{"formula": "bare ruthenium(0001)", "case": "reaction Hf(MeCp)2Me(OMe) → C14H19HfO* + H* (by C-H scission; Hf(MeCp)2Me(OMe) = methoxo(methyl)bis(methylcyclopentadienyl)hafnium) at a full inhibitor layer of ethanol (bound by EtOH → C2H5O* + ½ H2; 5.7 per nm²), less one molecule per cell,, A = 1.57 nm² per cell", "xc": "optB88-vdW//r2SCAN+rVV10", "remark": "not checked against measurements; an unconfirmed saddle; the inhibitors move aside, over an unknown barrier", "ETS relative to the separated reactants [eV]": 0.14, "transition-state energy relative to the adsorbed state [eV]": 0.98, "change in transition-state energy on inhibition, inhibited minus uninhibited, most favourable site on each surface [eV]": 1.71}
{"formula": "bare tungsten(110)", "case": "reaction [C7H7N]H* + Hf(NMe2)4 → [C7H7N]Hf(NMe2)3* + HNMe2 (Hf(NMe2)4 = tetrakis(dimethylamido)hafnium) at a full inhibitor layer of p-toluidine (bound by toluidine → C7H8N* + ½ H2; 2.0 per nm²), A = 1.48 nm² per cell", "xc": "rev-vdW-DF2//r2SCAN+rVV10", "remark": "not checked against measurements", "ETS relative to the separated reactants [eV]": -0.14, "transition-state energy relative to the adsorbed state [eV]": 0.68, "reaction energy from the separated reactants to the adsorbed products [eV]": -0.61, "reaction energy from the separated reactants to the separated products [eV]": -0.31}
{"formula": "amorphous SiO₂ surface with an OH density of 4.1 nm⁻²", "case": "reaction O-H* + Hf(MeCp)2Me2 → O-Hf(MeCp)2Me* + CH4 (Hf(MeCp)2Me2 = dimethylbis(methylcyclopentadienyl)hafnium) at a full inhibitor layer of acetic acid (bound by AcOH + OH* → C2H3O2* + H2O; 3.4 per nm²), A = 1.45 nm² per cell", "xc": "optB88-vdW//r2SCAN+rVV10", "remark": "not checked against measurements; one patch of a glass that a learned potential made; the slab has a lower form", "ETS relative to the separated reactants [eV]": 0.48, "transition-state energy relative to the adsorbed state [eV]": 1.61, "change in transition-state energy on inhibition, inhibited minus uninhibited, most favourable site on each surface [eV]": 1.26, "reaction energy from the separated reactants to the separated products [eV]": -1.28}
{"formula": "amorphous Si₃N₄ surface with 4.3 NH₂ nm⁻² and 4.3 NH nm⁻²", "case": "reaction [C6H4N3]* + Mo(CO)6 → [C6H4N3]Mo(CO)5* + CO at a full inhibitor layer of benzotriazole (bound by benzotriazole + NH2* → C6H4N3* + NH3; 3.4 per nm²), A = 1.16 nm² per cell", "xc": "rev-vdW-DF2//r2SCAN+rVV10", "remark": "not checked against measurements; its edge-sharing tetrahedra may be unusually reactive; one patch of a glass that a learned potential made; other bonds change too; the slab has a lower form", "ETS relative to the separated reactants [eV]": 1.31, "transition-state energy relative to the adsorbed state [eV]": 1.81, "reaction energy from the separated reactants to the adsorbed products [eV]": 0.79, "reaction energy from the separated reactants to the separated products [eV]": 0.79}